Calculated properties

1. ilmenite TiCdO₃: optB88-vdW formation energy from the elements -2.64 eV per atom [measured: formation enthalpy = -1186.6 kJ/mol (hexagonal, 298 K)]
2. ZnHg₂Se₃ (P3m1): PBEsol formation energy from the elements -0.33 eV per atom
3. InCuPt₂ (P4/mmm): PBEsol formation energy from the elements -0.37 eV per atom
4. TaWN (P3m1): PBEsol formation energy from the elements -0.46 eV per atom
5. CdTe: revPBE+D3(BJ) formation energy from the elements -0.24 eV per atom [measured: formation enthalpy = -22.1 kcal/mol (zincblende)]
6. antiperovskite Ca₃NBi (Pm3̄m): vdW-DF-cx formation energy from the elements -1.31 eV per atom
7. ordered Cs₀.₂₅Na₀.₇₅F (Pm3̄m): PBEsol formation energy from the elements -2.47 eV per atom
8. Al₂CaSi₂ (P3̄m1): PBEsol formation energy from the elements -0.31 eV per atom
9. CdP₂O₆ (P3̄1m): r²SCAN (remark: doubtful: it includes the strain energy of another functional's geometry) formation energy from the elements -2.04 eV per atom
10. CuNiCoMo (I4̄m2): revPBE (remark: doubtful: it includes the strain energy of another functional's geometry) formation energy from the elements 0.16 eV per atom
11. AlInAsSb (P3m1): PBE formation energy from the elements -0.23 eV per atom
12. TaRuRhAl (P4mm): r²SCAN formation energy from the elements -0.73 eV per atom
13. TaWN2 (Imm2): r²SCAN formation energy from the elements -0.77 eV per atom
14. AlMoWTa (F4̄3m): PBE (remark: doubtful: it includes the strain energy of another functional's geometry) formation energy from the elements 0.07 eV per atom
15. CaZn5 (P6/mmm): PET-OMAD-S (machine-learned potential) formation energy from the elements -0.25 eV per atom [measured: formation enthalpy = -0.2386 eV/atom (ξ)]
16. Li4HCl3 (Pm-3m): PBE formation energy from the elements -1.42 eV per atom
17. WMoIrCu (Pmm2): rVV10 formation energy from the elements -0.01 eV per atom
18. Al₄CuIr (I422): r²SCAN formation energy from the elements -0.44 eV per atom
19. Cd₃STe₂ (I4̄m2): PBEsol+D3 formation energy from the elements -0.37 eV per atom
20. ordered Hg₀.₅Zn₀.₅S (R3m): PBEsol formation energy from the elements -0.46 eV per atom
21. AlCu₂Ni (F4̄3m): PBEsol formation energy from the elements -0.28 eV per atom
22. InAl2P2N (P3m1): PBEsol formation energy from the elements -0.43 eV per atom
23. ZrSiC₂ (R3m): PET-OMat-S (machine-learned potential) formation energy from the elements 0.03 eV per atom
24. TaSbS₂ (P6̄m2): r2SCAN+SOC formation energy from the elements -0.85 eV per atom
25. NbRuN₂ (P3̄m1): AM05 (remark: doubtful: it includes the strain energy of another functional's geometry) formation energy from the elements -0.11 eV per atom
26. GaIn₂Cu₃O₆ (C2/m): WC formation energy from the elements -1.19 eV per atom
27. BiTlTe₂ (R3̄m): LAK (remark: doubtful: it includes the strain energy of another functional's geometry) formation energy from the elements -0.24 eV per atom
28. Ni₂YB₂C (I4/mmm): r²SCAN formation energy from the elements -0.59 eV per atom
29. BeHf₃ (P6₃/mmc): PET-OMAD-S (machine-learned potential) formation energy from the elements 0.11 eV per atom
30. GaAuY (P6₃/mmc): PBEsol formation energy from the elements -0.85 eV per atom
31. ordered Mg₀.₅Hg₀.₅S (P4̄m2): PET-OMat-S (machine-learned potential) formation energy from the elements -0.77 eV per atom
32. BaO (P63/mmc): PBEsol (remark: doubtful) formation energy from the elements -2.61 eV per atom [measured: BaO (Fm-3m): formation enthalpy = -556.7 kJ/mol, or -2.885 eV/atom]